tetragonal ZrTiCu2Si4 (P4mm) | PET-OMAD-S (machine-learned potential) (remark: without LO-TO splitting) | highest phonon wavenumber at q = 0 (without LO–TO splitting) 367 cm-1
rhombohedral Mg2Co3Ga (R-3m), (0001) biaxial strain, ε = +1% | DFT (r2SCAN) | mean atomic volume 14.1 Å3/atom
Ag2CoSnS4 (I-42m) | PBEsol+U | magnetic moment per atom 0.00 μB per atom
Al4BP5 (R3m) | DFT-PBEsol | mean atomic volume 18.7 Å3/atom
In3Al2P2Sb3 (R3m) | SevenNet-0+D3(BJ) (machine-learned potential) | modulus of rigidity (Hill average) 13.31 GPa | VRH Young's modulus 36.81 GPa | elastic stiffness coefficient c11 72.06 GPa | elastic stiffness coefficient c12 39.24 GPa | elastic stiffness coefficient c13 40.48 GPa | elastic stiffness coefficient c33 89.64 GPa
tetragonal CsRbCa2P2 (P4mm) | DFT (r2SCAN) | enthalpy of formation -0.97 eV/atom
monoclinic Na2Al2P2S (C2/m) | DFT (r2SCAN) | theoretical E_gap 2.54 eV
trigonal Cu3CdZn2O6 (P3m1) | SevenNet-l3i5 (machine-learned potential) | enthalpy of formation -0.81 eV/atom